{"formula": "amorphous multicomponent oxide with In, Ga and Zn cations in a mole ratio of 3:1:2", "case": "Ga atom (bonded to 4 O; 3.75 Å from the defect) at two interstitial H from a split H2 (charge 0; as one H on metal and a hydroxyl; the metals nearest to either H are Zn at 1.6 Å, Zn at 1.9 Å, Ga at 2.3 Å, Zn at 2.5 Å and In at 2.7 Å)", "xc": "r2SCAN", "remark": "such values missed their lab check; a learned potential made the glass; includes a lasting rearrangement of the glass", "⁷¹Ga QCC (C_Q) [MHz]": 11.5, "asymmetry parameter η of the electric field gradient tensor": 0.43}
{"formula": "amorphous multicomponent oxide with In, Ga and Zn cations in a mole ratio of 1:3:6", "case": "Ga atom (bonded to 4 O; 3.98 Å from the defect) at an O vacancy (charge +2; the missing O was bonded to 2 Ga and 2 Zn; nearest metals Zn at 2.1 Å, Ga at 2.5 Å, Zn at 2.5 Å, Ga at 3.3 Å and Ga at 3.3 Å)", "xc": "r2SCAN", "remark": "such values missed their lab check; a learned potential made the glass; includes a lasting rearrangement of the glass", "⁷¹Ga QCC (C_Q) [MHz]": 16.8, "asymmetry parameter η of the electric field gradient tensor": 0.32}
{"formula": "amorphous GaZnO_x (Ga/Zn = 2/1)", "case": "Ga atom (bonded to 5 O at 1.86 to 2.03 Å), defect-free quenched configuration #4", "xc": "r2SCAN", "remark": "such values missed their lab check; a learned potential made the glass", "⁷¹Ga QCC (C_Q) [MHz]": -8.1, "asymmetry parameter η of the electric field gradient tensor": 0.79}
{"formula": "amorphous multicomponent oxide with In, Ga and Zn cations in a mole ratio of 1:1:2", "case": "Ga atom (neighbours O at 1.82, 1.83, 1.84 and 1.98 Å; nearest metal Ga at 2.78 Å; 1.79 Å from the defect) at an O vacancy (charge +2; the missing O was bonded to 1 In and 2 Ga; nearest metals Ga at 1.8 Å, In at 2.4 Å, Ga at 2.7 Å, Ga at 3.2 Å and In at 3.6 Å)", "xc": "HSE06 on r²SCAN geometries", "remark": "such values missed their lab check; a learned potential made the glass", "⁷¹Ga QCC (C_Q) [MHz]": 28.5, "asymmetry parameter η of the electric field gradient tensor": 0.41}
{"formula": "amorphous multicomponent oxide with In, Ga and Zn cations in a mole ratio of 3:2:1", "case": "Ga atom (bonded to 4 O at 1.82 to 1.92 Å), defect-free quenched configuration #7", "xc": "r2SCAN", "remark": "such values missed their lab check; a learned potential made the glass", "⁷¹Ga QCC (C_Q) [MHz]": 20.2, "asymmetry parameter η of the electric field gradient tensor": 0.26}
{"formula": "amorphous InGaO_x (In/Ga = 1/5)", "case": "Ga atom (bonded to 4 O; 2.89 Å from the defect) at an O vacancy holding two H (charge 0; as two H on metals; the missing O was bonded to 3 Ga; nearest metals Ga at 2.0 Å, Ga at 2.1 Å, Ga at 2.5 Å, Ga at 3.4 Å and In at 3.5 Å)", "xc": "r2SCAN", "remark": "such values missed their lab check; a learned potential made the glass", "⁷¹Ga QCC (C_Q) [MHz]": -13.5, "asymmetry parameter η of the electric field gradient tensor": 0.44}
{"formula": "amorphous In-Ga oxide (In:Ga = 2:1)", "case": "Ga atom (bonded to 6 O at 1.87 to 2.15 Å), defect-free, quenched sample 4", "xc": "r2SCAN", "remark": "such values missed their lab check; a learned potential made the glass", "⁷¹Ga QCC (C_Q) [MHz]": -12.9, "asymmetry parameter η of the electric field gradient tensor": 0.86}
{"formula": "amorphous In-Ga-Zn oxide (In:Ga:Zn = 2:3:1)", "case": "Ga atom (bonded to 5 O at 1.86 to 2.06 Å), defect-free, quenched sample 7", "xc": "HSE06 on r²SCAN geometries", "remark": "such values missed their lab check; a learned potential made the glass", "⁷¹Ga QCC (C_Q) [MHz]": -10.3}
{"formula": "amorphous multicomponent oxide with In, Ga and Zn cations in a mole ratio of 1:2:1", "case": "Ga atom (bonded to 4 O at 1.81 to 1.92 Å), defect-free quenched configuration #7", "xc": "r2SCAN", "remark": "such values missed their lab check; a learned potential made the glass; the sign means little, as η is near 1", "⁷¹Ga QCC (C_Q) [MHz]": -17.4, "asymmetry parameter η of the electric field gradient tensor": 0.97}
{"formula": "Ga2O3 with an amorphous structure", "case": "Ga atom (bonded to 4 O; 3.92 Å from the defect) at interstitial H (charge -1; as H on metal; nearest metals Ga at 1.5 Å, Ga at 2.6 Å, Ga at 2.6 Å, Ga at 2.7 Å and Ga at 3.4 Å)", "xc": "LAK on r²SCAN geometries", "remark": "such values missed their lab check; a learned potential made the glass; usually not the lowest form at this charge", "⁷¹Ga QCC (C_Q) [MHz]": -13.2}
{"formula": "amorphous GaZnO_x (Ga/Zn = 5/1)", "case": "Ga atom (bonded to 4 O; 3.54 Å from the defect) at an O vacancy holding two H (charge 0; as two H on metals; the missing O was bonded to 3 Ga; nearest metals Ga at 1.7 Å, Ga at 1.9 Å, Ga at 2.3 Å, Ga at 3.3 Å and Ga at 3.4 Å)", "xc": "HSE06 on r²SCAN geometries", "remark": "such values missed their lab check; a learned potential made the glass", "⁷¹Ga QCC (C_Q) [MHz]": 13.3}
{"formula": "amorphous In-Ga-Zn oxide (In:Ga:Zn = 5:1:6)", "case": "Ga atom (bonded to 4 O; 3.82 Å from the defect) at interstitial H (charge -1; as H on metal; nearest metals Zn at 1.6 Å, Zn at 1.9 Å, In at 2.0 Å, Zn at 2.2 Å and In at 3.4 Å)", "xc": "LAK on r²SCAN geometries", "remark": "such values missed their lab check; a learned potential made the glass; usually not the lowest form at this charge", "⁷¹Ga QCC (C_Q) [MHz]": -6.4}